Simulation summary

compound	space group	method	result	measured
rhodonite (manganese metasilicate)	-	r2SCAN+U	density 3.74 g/cm³; energy above competing phases -4 meV/atom	density 3.72 g/cm³ (298 K)
PbTiO4	I41md	r2SCAN+U	density 7.26 g/cm³; energy above competing phases 70 meV/atom	-
NiMn2S4	Imma	DFT-r2SCAN	density 4.01 g/cm³; energy above competing phases 38 meV/atom; cohesive energy 4.06 eV/atom; states at Fermi level 0.28 per eV per atom	-
CsRu2As2	I4/mmm	DFT-r2SCAN	density 6.60 g/cm³; energy above competing phases -78 meV/atom; cohesive energy 4.29 eV/atom; states at Fermi level 0.59 per eV per atom	-
Th4Ge3N2	C2/m	DFT-r2SCAN	density 8.99 g/cm³; energy above competing phases 41 meV/atom; cohesive energy 6.24 eV/atom; states at Fermi level 0.12 per eV per atom	-
MnFe3Co4	Im-3m	DFT-r2SCAN	density 8.27 g/cm³; energy above competing phases -2 meV/atom; cohesive energy 4.75 eV/atom; states at Fermi level 0.17 per eV per atom	-
Li2CuW2O8	P-1	r2SCAN+U	density 6.85 g/cm³; energy above competing phases -12 meV/atom	-
Pt7Cu	Fm-3m	DFT-r2SCAN	density 19.95 g/cm³; energy above competing phases -10 meV/atom; cohesive energy 5.52 eV/atom; states at Fermi level 1.17 per eV per atom	density 19.958 g/cm³ (kitagohaite, Ca7Ge type, calculated from X-ray cell)